DFT results

Formula, System, Functional, Remark, Vacuum level at the polarization's positive face minus that at its negative face [eV]
vacuum-separated Hf₀.₅Zr₀.₅O₂ (100) slab containing 6 cation planes and constructed from the non-centrosymmetric orthorhombic structure (space group Pca2_1), "polar axis c, Hf and Zr in alternate planes, with 2 NH3 taken up on each face per 26 Å² cell", r2SCAN on r2SCAN+rVV10 geometries, not checked against measurements; sensitive to the arrangement of H, -0.32